CaVO3 (P21/c) by r2SCAN+U → density 4.29 g/cm³; vs experiment: CaVO3 (perovskite type, Pnma): density = 4.291 g/cm³ (X-ray cell volume)
CuLiNi4Si2 (P4/mmm, tetragonal) by DFT-r2SCAN → density 7.13 g/cm³, energy above competing phases 29 meV/atom, cohesive energy 4.59 eV/atom, states at Fermi level 0.53 per eV per atom
Au5NaRb (R-3m, rhombohedral) by DFT-r2SCAN → density 9.63 g/cm³, energy above competing phases 100 meV/atom, cohesive energy 2.93 eV/atom, states at Fermi level 0.18 per eV per atom
Mo6S8Zn (P-1, triclinic) by DFT-r2SCAN → density 5.16 g/cm³, energy above competing phases 47 meV/atom, cohesive energy 4.69 eV/atom, states at Fermi level 0.24 per eV per atom
BiBrMgO2 (P4mm, tetragonal) by optB86b-vdW → density 5.96 g/cm³, energy above competing phases 76 meV/atom
Cs2CuSe4V (Fddd, orthorhombic) by DFT-PBE → density 4.27 g/cm³, cohesive energy 3.55 eV/atom
BaN2O2Th2 (R-3m, rhombohedral) by r2SCAN+rVV10 → density 9.02 g/cm³, energy above competing phases 28 meV/atom, cohesive energy 6.96 eV/atom
CHA-type silica by DFT-r2SCAN → density 1.51 g/cm³, energy above competing phases 21 meV/atom, cohesive energy 6.45 eV/atom; vs experiment: SiO2 (hexagonal quartz-like): density = 2.65 g/cm³; SiO2 (phase not stated): cohesive energy = 1864.9 kJ/mol (298 K)